Calculated properties

tetragonal NbRu2Ta [I4/mmm] | PET-MAD-S 1.6 (machine-learned potential) (remark: doubtful: it relaxed to a cell whose proportions differ from the given one's by over 8%) | formation energy: -0.3 eV/atom
Ti2VTa2C5 [R-3m] | r²SCAN | formation energy: -0.8 eV/atom
hexagonal GaSe [P63/mmc], started as wurtzite | PBE+D3(BJ) | formation energy: -0.3 eV/atom; vs observed: GaSe (phase not stated): formation enthalpy -146.4 kJ/mol (298 K)
cubic MoSi [P213] | PBE | formation energy: -0.4 eV/atom
Sn3SiO8 [Cmmm] | PBE | formation energy: -1.8 eV/atom
monoclinic AsNb3P2 [Cm], Cm order with 42% unlike pairs | TPSS (remark: doubtful: it includes the strain energy of another functional's geometry) | formation energy: -0.9 eV/atom
trigonal NaPdPtSb [P3m1] | PBE | formation energy: -0.2 eV/atom
hexagonal Ba2CuTe3 [P-6] | PBEsol | formation energy: -0.8 eV/atom
cubic BaCaO6Ti2 [Fm-3m] | MACE-MPA-0+D3(BJ) (machine-learned potential) | formation energy: -3.3 eV/atom
trigonal Al3NSb2 [P3m1] | PET-MAD-S 1.6 (machine-learned potential) | formation energy: -0.1 eV/atom
tetragonal Ga2GeS4 [I-4m2] | LDA | formation energy: -0.5 eV/atom
BaMn2V2O8 [R-3] | PBE+U | formation energy: -2.5 eV/atom